DFT results

Li5La5Si4N12 [P-4b2] was studied in r2SCAN+SOC, where its valence spin splitting equals 0.00 meV and its conduction spin splitting equals 0.00 meV.

Within r2SCAN+SOC, Cs6CaS4 [P63mc] is found to have a valence spin splitting of 0.00 meV and a conduction spin splitting of 0.00 meV.

Within r2SCAN+SOC, CsAgBrCl [P4/nmm] is found to have a valence spin splitting of 0.00 meV, a valence spin splitting coefficient α of 0.00 eV Å, a conduction spin splitting of 0.00 meV and a conduction spin splitting coefficient α of 0.00 eV Å.

Within r2SCAN+SOC, BiCuP2Se6 [R-3] is found to have a valence spin splitting of 0.00 meV, a valence spin splitting coefficient α of 0.00 eV Å, a conduction spin splitting of 0.00 meV and a conduction spin splitting coefficient α of 0.00 eV Å.